Calculated properties

formula  symmetry  theory  remark  magnetization M [μ_B/atom]
Ba₂CaMoO₆  Fm3̄m  HSE06  -  0.00
LiGeBO₄  I4̄  r²SCAN  -  0.00
CuCdVO4  Cmcm  r²SCANh  -  0.00
Ti₃Pd₄  Cmcm  r²SCAN  the magnetic order is undecided  0.00
CaLaCoNbO₆  Pc  r²SCAN  -  0.00
Sr₆Ga₃O  Cmc2₁  r²SCAN  -  0.00
W7Mo  R-3m  r²SCAN  -  0.00
CuZn₂(BC₄N₄)₃(CN)₄  Cm  r²SCAN+rVV10  -  0.00
Ta2Ru3Pd3  Pmmm  r²SCAN  -  0.00
Bi4As2S3  P-3m1  vdW-DF3-opt2  -  0.00
CeSiBO₅  P3₁  r²SCAN  the magnetic order is undecided  0.12
Y₇Cu₂Te₂  Imm2  HSE06  the magnetic order is undecided  0.00
Te₂SeO₇  Pmn2₁  HSE06+D3  -  0.00
SnGeO₄  Cmmm  rev-vdW-DF2  -  0.00
SmCoGa₅  P4/mmm  r²SCAN  4f moments left out  0.00
LaNi₂In₂  I4/mmm  r²SCAN+rVV10  -  0.00